Relaxed structures from a DFT study of Bi at the Σ3 (112)[1-10] symmetric tilt grain boundary in bcc Mo

They can include metastable forms and reference structures, such as a clean host or a free molecule. Learned potentials proposed many of the starting structures, and made any amorphous part.

A periodic cell (1 Bi and 119 Mo atoms), relaxed in r2SCAN with the first 18 atoms held:
120
Lattice="8.9117 0 0 4.4559 8.186 0 0 0 25.8702" pbc="T T T"
Mo 2.228 0.467 0
Mo 6.684 0.467 0
Mo 2.228 3.196 0
Mo 6.684 3.196 0
Mo 6.684 5.924 0
Mo 11.14 5.924 0
Mo 4.456 2.271 1.358
Mo 8.912 2.271 1.358
Mo 4.456 5 1.358
Mo 8.912 5 1.358
Mo 4.456 7.728 1.358
Mo 8.912 7.728 1.358
Mo 4.456 2.271 24.513
Mo 8.912 2.271 24.513
Mo 4.456 5 24.513
Mo 8.912 5 24.513
Mo 4.456 7.728 24.513
Mo 8.912 7.728 24.513
Mo 2.226 1.375 2.607
Mo 6.684 1.375 2.608
Mo 6.684 4.102 2.605
Mo 11.138 4.102 2.605
Mo 6.683 6.833 2.605
Mo 11.139 6.832 2.605
Mo 4.453 0.451 3.889
Mo 8.909 0.451 3.894
Mo 4.454 3.18 3.89
Mo 8.909 3.183 3.89
Mo 4.453 5.907 3.887
Mo 8.909 5.904 3.895
Mo 2.221 2.278 5.167
Mo 6.683 2.279 5.167
Mo 6.679 5.011 5.169
Mo 11.138 5.011 5.168
Mo 6.68 7.733 5.17
Mo 11.136 7.733 5.17
Mo 8.909 1.378 6.444
Mo 4.452 1.374 6.456
Mo 4.452 4.102 6.46
Mo 8.909 4.095 6.471
Mo 4.453 6.834 6.453
Mo 8.909 6.832 6.453
Mo 2.237 0.47 7.735
Mo 6.669 0.47 7.735
Mo 2.218 3.208 7.735
Mo 6.688 3.207 7.736
Mo 6.687 5.921 7.744
Mo 11.13 5.92 7.745
Mo 4.452 2.3 9.015
Mo 8.908 2.297 9.027
Mo 4.452 5.006 9.022
Mo 8.908 5.055 9.032
Mo 4.45 7.721 8.964
Mo 8.908 7.743 9.023
Mo 2.285 1.408 10.274
Mo 6.616 1.408 10.275
Mo 6.679 4.108 10.311
Mo 11.134 4.107 10.312
Mo 6.666 6.824 10.331
Mo 11.147 6.823 10.333
Mo 4.449 0.485 11.564
Bi 8.906 0.509 11.634
Mo 4.449 3.216 11.575
Mo 8.904 3.332 11.567
Mo 4.45 5.826 11.581
Mo 8.905 5.96 11.571
Mo 2.238 2.271 12.964
Mo 6.658 2.268 12.961
Mo 6.682 4.969 12.969
Mo 11.124 4.97 12.97
Mo 6.747 7.664 12.993
Mo 11.059 7.666 12.992
Mo 4.448 0.413 14.301
Mo 4.448 3.151 14.287
Mo 8.905 3.164 14.315
Mo 4.447 5.885 14.328
Mo 8.904 5.878 14.312
Mo 8.904 0.43 14.396
Mo 2.228 1.342 15.581
Mo 6.669 1.343 15.581
Mo 2.219 4.066 15.574
Mo 6.679 4.065 15.573
Mo 6.681 6.785 15.57
Mo 11.127 6.785 15.571
Mo 4.45 2.253 16.84
Mo 4.451 4.981 16.849
Mo 8.907 7.712 16.849
Mo 8.906 2.26 16.86
Mo 8.906 4.981 16.856
Mo 4.45 7.715 16.855
Mo 2.225 0.438 18.133
Mo 6.678 0.439 18.134
Mo 2.223 3.168 18.134
Mo 6.679 3.168 18.133
Mo 6.676 5.896 18.131
Mo 11.137 5.896 18.132
Mo 4.451 1.349 19.417
Mo 8.907 1.346 19.418
Mo 4.452 4.075 19.415
Mo 8.907 4.078 19.417
Mo 4.452 6.803 19.423
Mo 8.907 6.805 19.418
Mo 2.224 2.259 20.704
Mo 6.68 2.258 20.705
Mo 6.682 4.988 20.708
Mo 11.134 4.988 20.708
Mo 6.68 7.716 20.707
Mo 11.135 7.715 20.708
Mo 4.453 0.439 21.98
Mo 8.909 0.44 21.983
Mo 4.453 3.167 21.981
Mo 8.909 3.166 21.982
Mo 4.453 5.894 21.98
Mo 8.908 5.894 21.981
Mo 2.227 1.367 23.265
Mo 6.683 1.367 23.266
Mo 6.682 4.095 23.265
Mo 11.139 4.095 23.265
Mo 6.683 6.824 23.265
Mo 11.138 6.824 23.266

A periodic cell (1 Bi and 119 Mo atoms), relaxed in r2SCAN with the first 18 atoms held:
120
Lattice="8.9117 0 0 4.4559 8.186 0 0 0 25.8702" pbc="T T T"
Mo 2.228 0.467 0
Mo 6.684 0.467 0
Mo 2.228 3.196 0
Mo 6.684 3.196 0
Mo 6.684 5.924 0
Mo 11.14 5.924 0
Mo 4.456 2.271 1.358
Mo 8.912 2.271 1.358
Mo 4.456 5 1.358
Mo 8.912 5 1.358
Mo 4.456 7.728 1.358
Mo 8.912 7.728 1.358
Mo 4.456 2.271 24.513
Mo 8.912 2.271 24.513
Mo 4.456 5 24.513
Mo 8.912 5 24.513
Mo 4.456 7.728 24.513
Mo 8.912 7.728 24.513
Mo 2.227 1.372 2.606
Mo 6.683 1.37 2.607
Mo 6.682 4.1 2.605
Mo 11.138 4.1 2.605
Mo 6.683 6.83 2.607
Mo 11.138 6.829 2.605
Mo 4.453 0.447 3.889
Mo 8.908 0.446 3.888
Mo 4.453 3.174 3.89
Mo 8.909 3.174 3.889
Mo 4.452 5.901 3.889
Mo 8.909 5.901 3.888
Mo 2.223 2.267 5.165
Mo 6.68 2.269 5.167
Mo 6.68 4.998 5.166
Mo 11.135 4.999 5.166
Mo 6.68 7.723 5.162
Mo 11.135 7.724 5.169
Mo 4.452 1.362 6.454
Mo 8.908 1.362 6.454
Mo 4.45 4.092 6.452
Mo 8.909 4.092 6.452
Mo 4.455 6.825 6.451
Mo 8.905 6.824 6.451
Mo 2.224 0.455 7.734
Mo 6.68 0.454 7.739
Mo 2.224 3.187 7.728
Mo 6.679 3.185 7.743
Mo 6.68 5.911 7.747
Mo 11.136 5.911 7.75
Mo 4.463 2.28 9.008
Mo 8.895 2.28 9.008
Mo 4.446 5.018 9.007
Mo 8.912 5.018 9.007
Mo 4.447 7.735 9.028
Mo 8.911 7.736 9.027
Mo 2.221 1.348 10.24
Mo 6.678 1.35 10.312
Mo 6.677 4.087 10.308
Mo 11.133 4.096 10.279
Mo 6.678 6.797 10.309
Mo 11.133 6.828 10.311
Mo 4.498 3.214 11.528
Mo 8.854 3.216 11.529
Mo 4.455 0.436 11.57
Mo 8.897 0.436 11.569
Mo 4.439 5.917 11.566
Mo 8.912 5.917 11.566
Bi 2.22 2.191 12.936
Mo 6.675 2.249 12.939
Mo 6.674 4.962 12.938
Mo 11.129 5.055 12.938
Mo 6.674 7.557 12.939
Mo 11.132 7.727 12.938
Mo 4.454 0.426 14.303
Mo 8.897 0.426 14.304
Mo 4.498 3.204 14.344
Mo 8.853 3.204 14.343
Mo 4.438 5.906 14.305
Mo 8.912 5.907 14.306
Mo 2.219 1.341 15.633
Mo 6.676 1.342 15.562
Mo 6.677 4.081 15.565
Mo 11.132 4.088 15.594
Mo 6.676 6.79 15.564
Mo 11.133 6.821 15.563
Mo 4.447 7.728 16.845
Mo 8.91 7.729 16.845
Mo 4.463 2.273 16.864
Mo 8.893 2.273 16.865
Mo 4.445 5.011 16.866
Mo 8.912 5.01 16.866
Mo 2.224 0.449 18.137
Mo 6.679 0.447 18.134
Mo 2.224 3.181 18.144
Mo 6.679 3.18 18.129
Mo 6.679 5.904 18.126
Mo 11.135 5.905 18.12
Mo 4.452 1.358 19.418
Mo 8.908 1.357 19.418
Mo 4.45 4.088 19.419
Mo 8.909 4.088 19.419
Mo 4.455 6.821 19.421
Mo 8.905 6.82 19.42
Mo 2.224 2.264 20.706
Mo 6.68 2.267 20.706
Mo 6.68 4.995 20.706
Mo 11.136 4.997 20.707
Mo 6.68 7.72 20.71
Mo 11.135 7.722 20.703
Mo 4.454 0.444 21.983
Mo 8.909 0.443 21.983
Mo 4.454 3.172 21.981
Mo 8.909 3.172 21.982
Mo 4.453 5.899 21.982
Mo 8.909 5.899 21.983
Mo 2.227 1.37 23.266
Mo 6.683 1.368 23.265
Mo 6.683 4.098 23.267
Mo 11.139 4.098 23.266
Mo 6.683 6.828 23.264
Mo 11.138 6.826 23.266

A periodic cell (1 Bi and 119 Mo atoms), relaxed in r2SCAN with the first 18 atoms held:
120
Lattice="8.9117 0 0 4.4559 8.186 0 0 0 25.8702" pbc="T T T"
Mo 2.228 0.467 0
Mo 6.684 0.467 0
Mo 2.228 3.196 0
Mo 6.684 3.196 0
Mo 6.684 5.924 0
Mo 11.14 5.924 0
Mo 4.456 2.271 1.358
Mo 8.912 2.271 1.358
Mo 4.456 5 1.358
Mo 8.912 5 1.358
Mo 4.456 7.728 1.358
Mo 8.912 7.728 1.358
Mo 4.456 2.271 24.513
Mo 8.912 2.271 24.513
Mo 4.456 5 24.513
Mo 8.912 5 24.513
Mo 4.456 7.728 24.513
Mo 8.912 7.728 24.513
Mo 2.227 1.367 2.61
Mo 6.683 1.37 2.608
Mo 6.683 4.098 2.607
Mo 11.139 4.1 2.609
Mo 6.683 6.823 2.601
Mo 11.139 6.824 2.613
Mo 4.452 0.442 3.893
Mo 8.911 0.442 3.893
Mo 4.451 3.172 3.889
Mo 8.912 3.173 3.889
Mo 4.456 5.905 3.891
Mo 8.906 5.904 3.891
Mo 2.225 2.266 5.154
Mo 6.68 2.264 5.172
Mo 6.681 4.991 5.177
Mo 11.137 4.983 5.181
Mo 6.681 7.722 5.172
Mo 11.136 7.718 5.169
Mo 4.467 1.359 6.447
Mo 8.895 1.359 6.448
Mo 4.444 4.096 6.449
Mo 8.918 4.096 6.449
Mo 4.445 6.808 6.457
Mo 8.918 6.808 6.456
Mo 2.225 0.424 7.669
Mo 6.682 0.432 7.746
Mo 2.226 3.182 7.748
Mo 6.681 3.185 7.749
Mo 6.681 5.888 7.749
Mo 11.137 5.931 7.756
Mo 4.526 2.299 8.992
Mo 8.835 2.299 8.992
Mo 4.457 5.005 9.028
Mo 8.904 5.004 9.028
Mo 4.451 7.72 9.043
Mo 8.909 7.721 9.043
Mo 6.679 1.342 10.326
Mo 6.679 4.072 10.338
Mo 11.134 4.167 10.311
Mo 6.679 6.716 10.334
Mo 11.136 6.794 10.326
Bi 2.224 1.349 10.359
Mo 4.531 0.398 11.639
Mo 8.824 0.398 11.636
Mo 4.457 3.181 11.584
Mo 8.898 3.179 11.585
Mo 4.445 5.891 11.605
Mo 8.91 5.891 11.604
Mo 2.221 2.3 13.025
Mo 6.676 2.269 12.966
Mo 6.675 4.96 12.955
Mo 11.131 4.993 12.966
Mo 6.675 7.679 12.982
Mo 11.133 7.711 12.955
Mo 4.446 0.465 14.328
Mo 8.907 0.467 14.327
Mo 4.449 3.194 14.314
Mo 8.903 3.196 14.315
Mo 4.44 5.915 14.316
Mo 8.912 5.916 14.315
Mo 6.677 6.825 15.545
Mo 2.221 1.366 15.577
Mo 6.677 1.358 15.562
Mo 6.678 4.089 15.569
Mo 11.133 4.092 15.578
Mo 11.134 6.819 15.575
Mo 4.452 2.288 16.854
Mo 8.906 2.289 16.854
Mo 4.455 5.017 16.851
Mo 8.903 5.017 16.851
Mo 4.453 7.744 16.85
Mo 8.905 7.744 16.85
Mo 2.224 0.459 18.127
Mo 6.68 0.462 18.13
Mo 2.224 3.19 18.13
Mo 6.68 3.189 18.129
Mo 6.679 5.918 18.132
Mo 11.135 5.919 18.132
Mo 4.452 1.367 19.418
Mo 8.908 1.367 19.418
Mo 4.452 4.097 19.417
Mo 8.908 4.098 19.417
Mo 4.452 6.825 19.417
Mo 8.909 6.824 19.417
Mo 2.224 2.274 20.704
Mo 6.681 2.275 20.704
Mo 6.681 5.004 20.701
Mo 11.137 5.003 20.705
Mo 6.68 7.732 20.704
Mo 11.136 7.732 20.704
Mo 4.453 0.449 21.98
Mo 8.91 0.45 21.98
Mo 4.455 3.178 21.98
Mo 8.909 3.178 21.98
Mo 4.454 5.907 21.979
Mo 8.909 5.907 21.98
Mo 2.227 1.373 23.265
Mo 6.683 1.372 23.264
Mo 6.683 4.1 23.265
Mo 11.14 4.101 23.265
Mo 6.684 6.829 23.264
Mo 11.139 6.83 23.265

A slab (1 Bi and 119 Mo atoms), relaxed in r2SCAN with the first 18 atoms held:
120
Lattice="8.9117 0 0 4.4559 8.186 0 0 0 37.14" pbc="T T F"
Mo 4.454 2.361 16.59
Mo 8.91 2.361 16.59
Mo 4.454 5.09 16.59
Mo 8.91 5.09 16.59
Mo 4.454 7.818 16.59
Mo 8.91 7.818 16.59
Mo 2.226 0.507 17.919
Mo 6.682 0.507 17.919
Mo 2.226 3.236 17.919
Mo 6.682 3.236 17.919
Mo 6.682 5.965 17.919
Mo 11.138 5.965 17.919
Mo 4.454 2.205 19.281
Mo 8.91 2.205 19.281
Mo 4.454 4.934 19.281
Mo 8.91 4.934 19.281
Mo 4.454 7.663 19.281
Mo 8.91 7.663 19.281
Mo 4.452 0.483 6.511
Mo 8.908 0.483 6.511
Mo 4.452 3.212 6.511
Mo 8.908 3.212 6.511
Mo 4.452 5.94 6.511
Mo 8.908 5.94 6.511
Mo 2.225 1.408 7.585
Mo 6.68 1.408 7.586
Mo 6.68 4.136 7.586
Mo 11.136 4.136 7.586
Mo 6.68 6.865 7.586
Mo 11.136 6.865 7.586
Mo 4.454 2.393 8.879
Mo 8.91 2.393 8.879
Mo 4.454 5.122 8.879
Mo 8.91 5.122 8.879
Mo 4.454 7.85 8.878
Mo 8.91 7.85 8.879
Mo 2.227 0.547 10.158
Mo 6.683 0.547 10.158
Mo 2.227 3.276 10.158
Mo 6.682 3.276 10.158
Mo 6.683 6.005 10.158
Mo 11.138 6.005 10.158
Mo 4.455 1.451 11.486
Mo 8.91 1.451 11.486
Mo 4.455 4.179 11.486
Mo 8.91 4.179 11.486
Mo 4.455 6.908 11.486
Mo 8.91 6.908 11.486
Mo 2.226 2.342 12.752
Mo 6.682 2.341 12.752
Mo 6.682 5.071 12.752
Mo 11.138 5.07 12.752
Mo 6.682 7.799 12.752
Mo 11.138 7.799 12.752
Mo 4.455 0.536 14.034
Mo 8.91 0.536 14.034
Mo 4.455 3.265 14.034
Mo 8.91 3.265 14.034
Mo 4.455 5.994 14.034
Mo 8.911 5.994 14.034
Mo 2.226 1.451 15.311
Mo 6.682 1.451 15.311
Mo 6.682 4.18 15.31
Mo 11.138 4.18 15.311
Mo 6.683 6.909 15.311
Mo 11.138 6.909 15.311
Mo 2.226 1.328 20.532
Mo 6.682 1.325 20.534
Mo 2.226 4.054 20.535
Mo 6.681 4.056 20.532
Mo 6.682 6.786 20.538
Mo 11.137 6.785 20.534
Mo 4.454 0.402 21.829
Mo 8.909 0.401 21.829
Mo 4.453 3.127 21.833
Mo 8.911 3.127 21.833
Mo 4.451 5.856 21.83
Mo 8.911 5.855 21.83
Mo 2.225 2.223 23.112
Mo 6.682 2.23 23.103
Mo 6.681 4.955 23.1
Mo 11.138 4.958 23.104
Mo 6.682 7.683 23.097
Mo 11.137 7.685 23.105
Mo 4.453 1.305 24.401
Mo 8.911 1.305 24.402
Mo 4.451 4.035 24.395
Mo 8.913 4.036 24.395
Mo 4.458 6.771 24.39
Mo 8.906 6.77 24.39
Mo 2.226 0.413 25.685
Mo 6.681 0.411 25.656
Mo 2.226 3.136 25.657
Mo 6.681 3.135 25.665
Mo 6.682 5.869 25.664
Mo 11.137 5.865 25.671
Mo 4.451 2.239 26.987
Mo 8.912 2.239 26.986
Mo 4.445 4.969 26.971
Mo 8.917 4.969 26.971
Mo 4.453 7.699 27
Mo 8.909 7.7 27
Mo 6.681 4.072 28.243
Mo 2.225 1.345 28.261
Mo 6.681 1.357 28.261
Mo 2.226 4.063 28.267
Mo 6.681 6.77 28.258
Mo 11.137 6.844 28.268
Mo 4.472 3.128 29.537
Mo 8.89 3.129 29.538
Mo 4.435 5.836 29.537
Mo 8.928 5.837 29.536
Mo 4.421 0.383 29.576
Mo 8.941 0.384 29.575
Mo 6.681 2.185 30.627
Mo 6.68 4.862 30.634
Mo 11.136 4.903 30.59
Mo 6.68 7.459 30.634
Mo 11.138 7.688 30.611
Bi 2.224 2.06 31.273

A slab (1 Bi and 120 Mo atoms), relaxed in r2SCAN with the first 18 atoms held:
121
Lattice="8.9117 0 0 4.4559 8.186 0 0 0 37.14" pbc="T T F"
Mo 4.454 2.361 16.59
Mo 8.91 2.361 16.59
Mo 4.454 5.09 16.59
Mo 8.91 5.09 16.59
Mo 4.454 7.818 16.59
Mo 8.91 7.818 16.59
Mo 2.226 0.507 17.919
Mo 6.682 0.507 17.919
Mo 2.226 3.236 17.919
Mo 6.682 3.236 17.919
Mo 6.682 5.965 17.919
Mo 11.138 5.965 17.919
Mo 4.454 2.205 19.281
Mo 8.91 2.205 19.281
Mo 4.454 4.934 19.281
Mo 8.91 4.934 19.281
Mo 4.454 7.663 19.281
Mo 8.91 7.663 19.281
Mo 4.452 0.482 6.512
Mo 8.908 0.481 6.512
Mo 4.452 3.21 6.512
Mo 8.908 3.21 6.513
Mo 4.452 5.939 6.513
Mo 8.908 5.939 6.512
Mo 2.224 1.406 7.587
Mo 6.68 1.406 7.587
Mo 6.68 4.135 7.587
Mo 11.136 4.135 7.587
Mo 6.68 6.864 7.587
Mo 11.136 6.864 7.587
Mo 4.454 2.392 8.88
Mo 8.91 2.392 8.88
Mo 4.454 5.12 8.88
Mo 8.909 5.12 8.88
Mo 4.454 7.849 8.88
Mo 8.909 7.849 8.88
Mo 2.226 0.546 10.159
Mo 6.682 0.546 10.159
Mo 2.226 3.275 10.159
Mo 6.682 3.275 10.159
Mo 6.682 6.003 10.159
Mo 11.138 6.003 10.159
Mo 4.454 1.45 11.487
Mo 8.91 1.45 11.487
Mo 4.454 4.179 11.487
Mo 8.91 4.179 11.487
Mo 4.454 6.907 11.487
Mo 8.91 6.907 11.487
Mo 2.226 2.341 12.753
Mo 6.682 2.341 12.753
Mo 6.682 5.07 12.753
Mo 11.138 5.07 12.753
Mo 6.682 7.798 12.753
Mo 11.137 7.798 12.753
Mo 4.454 0.536 14.035
Mo 8.91 0.536 14.035
Mo 4.454 3.264 14.035
Mo 8.91 3.264 14.035
Mo 4.454 5.993 14.035
Mo 8.91 5.993 14.035
Mo 2.226 1.451 15.311
Mo 6.682 1.451 15.311
Mo 6.682 4.18 15.311
Mo 11.138 4.18 15.311
Mo 6.682 6.908 15.312
Mo 11.138 6.908 15.311
Mo 2.226 1.326 20.534
Mo 6.681 1.326 20.534
Mo 2.226 4.055 20.534
Mo 6.682 4.055 20.534
Mo 6.681 6.783 20.535
Mo 11.137 6.784 20.535
Mo 4.453 0.397 21.831
Mo 8.909 0.398 21.832
Mo 4.453 3.127 21.832
Mo 8.909 3.128 21.83
Mo 4.453 5.857 21.832
Mo 8.909 5.857 21.833
Mo 2.224 2.228 23.102
Mo 6.682 2.227 23.102
Mo 6.682 4.956 23.101
Mo 11.135 4.956 23.1
Mo 6.681 7.684 23.104
Mo 11.136 7.685 23.104
Mo 4.453 1.303 24.398
Mo 8.909 1.311 24.394
Mo 4.452 4.03 24.395
Mo 8.909 4.034 24.399
Mo 4.453 6.761 24.394
Mo 8.909 6.762 24.4
Mo 2.225 0.41 25.663
Mo 6.679 0.41 25.663
Mo 2.225 3.139 25.663
Mo 6.68 3.14 25.663
Mo 6.688 5.864 25.664
Mo 11.128 5.865 25.664
Mo 4.452 2.229 26.987
Mo 8.907 2.236 26.997
Mo 4.452 4.966 26.982
Mo 8.908 4.956 27.005
Mo 4.452 7.681 26.958
Mo 8.908 7.687 27.003
Mo 2.227 1.349 28.255
Mo 6.677 1.349 28.255
Mo 2.224 4.079 28.266
Mo 6.68 4.079 28.267
Mo 6.684 6.809 28.265
Mo 11.132 6.809 28.266
Mo 8.907 0.335 29.489
Mo 4.451 3.116 29.533
Mo 4.451 5.815 29.537
Mo 4.452 0.357 29.59
Mo 8.907 3.11 29.617
Mo 8.906 5.838 29.578
Mo 2.25 2.196 30.631
Mo 6.654 2.196 30.631
Mo 6.654 4.92 30.651
Mo 11.161 4.923 30.651
Mo 6.646 7.62 30.675
Mo 11.169 7.617 30.675
Bi 8.908 1.228 32.252
